Within r2SCAN+SOC, the (010) surface plane of monoclinic Hg2Zn2S3Se (Cm) (8.0-Å-thick slab) (remark: doubtful: it includes the strain energy of another functional's geometry) is found to have a surface formation energy of 0.28 J/m². Within DFT-PBEsol, the (110) surface plane of tetragonal Ti-W-Rh compound Ti2WRh (P4/mmm) (8.7-Å-thick slab) is found to have a surface formation energy of 2.69 J/m². Within HISS, the (010) surface plane of orthorhombic Sc3As2 (scandium arsenide) (Pnma) (5.8-Å-thick slab) (remark: doubtful: it includes the strain energy of another functional's geometry) is found to have a surface formation energy of 1.55 J/m². The (001) surface plane of tetragonal BeTl2GeTe4 (I-42m) (9.8-Å-thick slab) was studied in DFT-r2SCAN, where its surface formation energy equals 0.52 J/m². Within DFT-PBEsol, the (100) surface of YPd2Zn4 (P42/mnm) (11.0 Å film) is found to have a surface formation energy of 1.65 J/m². The (110) surface plane of cubic Mg-Zr-Rh-In compound MgZrRhIn (F-43m) (4.6-Å-thick slab) was studied in DFT-HSE06 (remark: doubtful: it includes the strain energy of another functional's geometry), where its surface formation energy equals 1.40 J/m². Within r2SCAN+SOC, the (110) surface plane of tetragonal Y-Pd-Ga compound Y2PdGa (P4/mmm) (12.4-Å-thick slab) is found to have a surface formation energy of 1.14 J/m². Within HSEsol, the (110) surface plane of tetragonal Ta-Pd compound Ta2Pd3 (I4/mmm) (7.9-Å-thick slab) (remark: doubtful: it includes the strain energy of another functional's geometry) is found to have a surface formation energy of 2.48 J/m². Within r2SCAN+D3(BJ), the (100) surface plane of tetragonal BaIrSnGe (barium iridium tin germanide) (P4/nmm) (8.4-Å-thick slab) is found to have a surface formation energy of 0.83 J/m². Within DFT-r2SCAN, the (001) surface plane of monoclinic Mg-Pd-Au compound Mg2PdAu8 (C2/m) (6.2-Å-thick slab) is found to have a surface formation energy of 1.12 J/m². Within mBEEF, the (10-10) surface of Y3PdAl3Si2 (P-62m) (11.8 Å film) (remark: doubtful: it includes the strain energy of another functional's geometry) is found to have a surface formation energy of 1.14 J/m². Within DFT-HSE06, the (001) surface plane of tetragonal CaPd4P2 (calcium palladium phosphide) (P42/mnm) (9.2-Å-thick slab) (remark: doubtful: it includes the strain energy of another functional's geometry) is found to have a surface formation energy of 1.24 J/m². The (100) surface plane of orthorhombic BaCaCdAsBi (Cmc21) (4.6-Å-thick slab) was studied in SG4 (remark: doubtful: it includes the strain energy of another functional's geometry), where its surface formation energy equals 0.62 J/m². The (11-20) surface plane of rhombohedral Ru-Co-Ni compound RuCoNi2 (R-3m) (3.8-Å-thick slab) was studied in DFT-PBEsol, where its surface formation energy equals 2.79 J/m². The (010) surface of InGa2PSb2 (Cm) (8.5 Å film) was studied in PET-OMAD-S (machine-learned potential), where its surface formation energy equals 0.49 J/m². The (100) surface plane of tetragonal GdCo2B2C (I4/mmm) (7.0-Å-thick slab) was studied in PET-OMat-S (machine-learned potential), where its surface formation energy equals 2.14 J/m². The (110) surface plane of L21 GdAu2In (7.3-Å-thick slab) was studied in DFT-r2SCAN (remark: doubtful: it includes the strain energy of another functional's geometry), where its surface formation energy equals 0.95 J/m². The (001) surface of Pb2CdS3 (Immm) (6.1 Å film) was studied in DFT (LDA) (remark: doubtful: it includes the strain energy of another functional's geometry), where its surface formation energy equals 0.70 J/m². Within r2SCAN+SOC, the (100) surface plane of monoclinic Ca-Pd-Bi compound Ca2Pd2Bi (C2/c) (4.9-Å-thick slab) (remark: doubtful: it includes the strain energy of another functional's geometry) is found to have a surface formation energy of 0.89 J/m². The (001) surface plane of cubic CaTiF6 (calcium titanium fluoride) (Fm-3m) (12.3-Å-thick slab) was studied in DFT-r2SCAN, where its surface formation energy equals 0.34 J/m². Within DFT-r2SCAN, the (0001) surface plane of rhombohedral Nb-Co compound NbCo3 (R-3m) (8.2-Å-thick slab) is found to have a surface formation energy of 2.28 J/m². Within DFT (LDA), the (110) surface of TiAu3Zn2 (P4/mmm) (10.8 Å film) (remark: doubtful: it includes the strain energy of another functional's geometry) is found to have a surface formation energy of 1.43 J/m². The (11-20) surface of Ru3Ni (P-6m2) (8.0 Å film) was studied in DFT-r2SCAN, where its surface formation energy equals 3.22 J/m². Within r2SCAN+SOC, the (11-20) surface plane of hexagonal Pd-Cu-Sn compound PdCu2Sn2 (P-6m2) (8.8-Å-thick slab) is found to have a surface formation energy of 0.75 J/m².